DFT results

- orthorhombic lanthanum niobate (LaNbO4) (Cmmm): PBEsol formation energy -3.0 eV per atom
- cubic BaSrHfRuO6 (F-43m): PBEsol (remark: doubtful: it includes the strain energy of another functional's geometry) formation energy -2.7 eV per atom
- hexagonal SrCuP (P6_3/mmc): PET-OMAD-S (machine-learned potential) formation energy -0.9 eV per atom
- orthorhombic WMoO6 (Cmcm), Cmcm order with 100% unlike pairs: SCAN (remark: doubtful: it includes the strain energy of another functional's geometry) formation energy -2.2 eV per atom
- orthorhombic Ag5CuSn2 (Pmm2): PBEsol formation energy 0.0 eV per atom
- TaNb4C5 (R-3m): PBE formation energy -0.6 eV per atom
- In8Se7S (Pm): rev-vdW-DF2 formation energy -0.5 eV per atom
- CrTiCN (R3m): revPBE (remark: not the ground state; doubtful: it includes the strain energy of another functional's geometry) formation energy -0.6 eV per atom
- BiNbSe4 (P-6m2): TPSS (remark: doubtful: it includes the strain energy of another functional's geometry) formation energy -0.4 eV per atom
- cubic AuGaAl (F-43m): PBEsol formation energy -0.3 eV per atom
- trigonal Al2NAs (P3m1): SevenNet-l3i5 (machine-learned potential) (remark: doubtful: it includes the strain energy of another functional's geometry) formation energy -0.4 eV per atom
- orthorhombic Mg5Zn2O7 (Immm): PBEsol formation energy -2.4 eV per atom
- rhombohedral InGaSb2 (R-3m): PBE formation energy 0.0 eV per atom
- CdSnBr4 (P4/nmm): LDA (remark: doubtful: it includes the strain energy of another functional's geometry) formation energy -0.7 eV per atom
- tetragonal Li5MoNAs2 (P4/mmm): MACE-MPA-0 (machine-learned potential) formation energy -0.5 eV per atom
- orthorhombic HfSnGeSiO8 (Pmmm): MACE-MPA-0 (machine-learned potential) formation energy -2.4 eV per atom
- orthorhombic LiCaCu4 (Cmmm): MACE-MPA-0 (machine-learned potential) formation energy -0.1 eV per atom
- trigonal CoAgCu (P3m1): PW91 (remark: not the ground state; doubtful: it includes the strain energy of another functional's geometry) formation energy 0.3 eV per atom
- orthorhombic Ti4CoAl7 (Imm2): MACE-MPA-0 (machine-learned potential) formation energy -0.4 eV per atom
- Sr2IrVO6 (I4/m): revTPSS (remark: doubtful: it includes the strain energy of another functional's geometry) formation energy -2.2 eV per atom
- hexagonal Zr3Co3Ge2Si (P-62m): PBEsol formation energy -0.8 eV per atom
- YAgO2 (P-6m2), started as P3m1: PBE formation energy -1.9 eV per atom
- Tb2FeGe3 (Pnma): PBE formation energy -0.6 eV per atom
- trigonal Mo4SSe5Te2 (P3m1), P3m1 order with 12% unlike pairs: LDA (remark: doubtful: it includes the strain energy of another functional's geometry) formation energy -0.6 eV per atom
- tetragonal SnZrO3 (P4mm): r2SCAN formation energy -2.6 eV per atom
- trigonal PbGe2C (P3m1): r2SCAN+rVV10 formation energy 0.5 eV per atom
- HfTiSi2O8 (I-4m2): PBE formation energy -3.0 eV per atom
- tetragonal Ba2ZrSnO6 (P4/mmm): PBEsol formation energy -2.9 eV per atom
- tetragonal ZrTiSe4 (P4/mmm): PET-OMat-S (machine-learned potential) formation energy -0.9 eV per atom
- orthorhombic WCoCuAl (Pmm2): optB86b-vdW formation energy 0.0 eV per atom
- cubic Sr2HfTiO6 (Fm-3m): RPBE (remark: doubtful: it includes the strain energy of another functional's geometry) formation energy -3.2 eV per atom
- VZr2TaSi4 (Pmmm): PET-OMAD-S (machine-learned potential) formation energy -0.4 eV per atom